Simulation summary

With MS-B86bl, we obtain for P2 Pb1 Pd7 in I4/mmm (ε_biax = +2.4% in the (001) plane, all other strains zero) (remark: doubtful) a density of states within about 0.2 eV of the Fermi level of 0.478 states/eV per atom. With DFT (r2SCAN), we obtain for Au2 In1 Sb1 in P4/mmm ([100] axis strained uniaxially by -0.5%) a density of states within about 0.2 eV of the Fermi level of 0.371 states/eV per atom and a mean Fermi velocity of 11.13 10⁵ m/s.